Simulation summary

With HSE06 on r2SCAN geometries, we obtain for an O atom (bonded to 4 Zn; 2.99 Å from the defect) at an O vacancy holding one H (charge +1; as H on metal; the missing O was bonded to 4 Zn; nearest metals Zn at 1.9 Å, Zn at 2.0 Å, Zn at 2.0 Å, Zn at 2.8 Å and Zn at 3.1 Å) in a-InZnO (In:Zn = 1:5) (remark: such values missed their lab check; a learned potential made the glass) a ¹⁷O quadrupole coupling constant (C_Q) of 2.45 MHz.